formula, symmetry, case, functional, result
rhombohedral Y₈Si₃PS₄, #166, -, r2SCAN, Y 4d PDOS per atom integrated over occupied states 2.0; Si 3p PDOS per atom integrated over occupied states 3.2; centre of gravity of the occupied Si 3p states with respect to the Fermi energy -1.61 eV; P 3p PDOS per atom integrated over occupied states 4.0; centre of gravity of the occupied P 3p states with respect to the Fermi energy -2.94 eV; S 3p PDOS per atom integrated over occupied states 4.7
triclinic LaNpO₄(OH)₂, #2, -, HSE06, calculated Eg (direct) 3.30 eV; bandgap calculated with spin–orbit coupling (SOC) 2.93 eV; calculated smallest same-k valence-to-conduction gap with SOC 3.02 eV
cubic Ba₂PdAu, #225, -, r2SCAN, average QTAIM atomic volume of Ba 26.8 Å3; average QTAIM atomic volume of Pd 33.2 Å3; average QTAIM atomic volume of Au 34.1 Å3
rhombohedral Pd₃AuBi₈, #148, -, r2SCAN+rVV10, average QTAIM atomic volume of Pd 21.0 Å3; average QTAIM atomic volume of Au 25.1 Å3; average QTAIM atomic volume of Bi 28.0 Å3
monoclinic ordered Ga₀.₂₅Al₀.₇₅N, #6, -, r2SCAN, K/G 1.63; longitudinal sound velocity 9.68 km s⁻¹; vt 5.62 km s⁻¹; Debye velocity 6.24 km s⁻¹; Debye temperature 844 K; minimum lattice contribution to the thermal conductivity 2.4 W/(m·K)
monoclinic ordered K₁.₅Li₀.₅PuS₃, #12, -, r2SCAN+rVV10, electron effective mass 15.00 m0
cubic Sc₂Pd, #227, -, r2SCAN, imaginary part of the interband dielectric function at 3 eV 10; imaginary part of the interband dielectric function at 5 eV 6.5
monoclinic Ba₈ZnSn₂, #12, -, r2SCAN, EFG tensor eigenvalue Vzz for Zn 0.69 ×10²¹ V/m²; asymmetry parameter η of the Zn EFG tensor 0.44; Zn NQCC (absolute value) 2.04 MHz; highest zero-field quadrupole resonance frequency of the Zn nuclei 0.591 MHz; EFG tensor eigenvalue Vzz for Sn -4.39 ×10²¹ V/m²; asymmetry parameter η of the Sn EFG tensor 0.81
monoclinic C₃H₁₀HgI₃N, #14, -, r2SCAN+rVV10, calculated smallest same-k valence-to-conduction gap with SOC 2.29 eV
rhombohedral CsAuCl₂, #166, -, r2SCAN+rVV10, E_f -1.24 eV/atom
tetragonal NaI₃O₈, #81, -, r2SCAN, I 5p PDOS per atom integrated over occupied states 2.2; I 5p-band center vs. VBM (occupied states) -4.93 eV; O 2p PDOS per atom integrated over occupied states 4.9; O 2p-band center vs. VBM (occupied states) -2.16 eV
triclinic ordered Rb₀.₅Li₀.₅IBr₃, #1, -, r2SCAN+rVV10, Rb 4p PDOS per atom integrated over occupied states 6.0; centre of gravity of the occupied Rb 4p states with respect to the Fermi energy -10.45 eV; I 5p PDOS per atom integrated over occupied states 4.5; centre of gravity of the occupied I 5p states with respect to the Fermi energy -3.55 eV; Br 4p PDOS per atom integrated over occupied states 5.4; centre of gravity of the occupied Br 4p states with respect to the Fermi energy -2.58 eV
monoclinic Ca₆TeSe₅, #12, -, r2SCAN+rVV10, E_f -2.25 eV/atom
tetragonal CoRhIr₂, #139, -, r2SCAN, magnetic moment on the cobalt atom 2.12 μ_B; magnetic moment on the rhodium atom 0.05 μ_B; magnetic moment on the iridium atom 0.30 μ_B
OsO4, C2/c, -, r2SCAN+rVV10, b-axis hole effective mass 4.5 m0; hole eff. mass (15° from ab-plane normal) 5.4 m0; hole eff. mass (15° from a) 7.3 m0
orthorhombic Ba₄Fe₃O₁₀, #64, -, r2SCAN+U, effective hole mass parallel to a 5.1 m0; hole effective mass along the c axis 6.5 m0; b-axis hole effective mass 23 m0
CuC2NH2Br, P-1, -, r2SCAN+rVV10, elastic stiffness C45 -2.0 GPa; elastic stiffness C46 0.9 GPa; elastic stiffness C56 -4.1 GPa
monoclinic Ir₃Te₄S₂, #12, 193Ir Mössbauer spectrum, r2SCAN, site-averaged isomer shift δIS (rel. to Ir metal) -0.66 mm/s
rhombohedral LuCuO₂, #166, -, r2SCAN, electron mass m* in the basal (ab) plane 0.92 m0; c-axis electron effective mass 0.49 m0
orthorhombic KCaAsO₄·8H₂O, #38, -, r2SCAN+rVV10, average Bader charge of K 0.88 e; average Bader charge of Ca 1.68 e; average Bader charge of H 0.62 e; average Bader charge of As 2.80 e; average Bader charge of O -1.28 e
tetragonal Mg₂Co, #140, -, r2SCAN, CIELAB lightness L* 79; a* (CIELAB colour) -1; b* coordinate in CIELAB colour space 0.00; C* 1
orthorhombic BaCuIn₄, #63, -, r2SCAN, bare intraband plasma frequency ħω_p 4.65 eV; lowest unscreened intraband plasma energy over electric-field directions 4.23 eV; energy of the lowest plasmon mode 10.97 eV; Q_LSP (−ε′/ε″) at 633 nm 0.86; percentage of solar radiation absorbed by an opaque slab 28 %; visible light transmittance of a 10 nm film 22 %
C16H14Cu2I2N4S2, P21/c, -, r2SCAN+SOC, magnitude of the valence-band spin splitting 0.00 meV; VB spin-splitting coefficient α 0.00 eV Å; conduction-electron spin splitting 0.00 meV; coefficient α of the linear-in-k spin splitting in the conduction band 0.00 eV Å
orthorhombic Ta₂Ru₃Rh₃, #47, -, r2SCAN, spin contribution to the total magnetic moment with SOC 0.22 μB per formula unit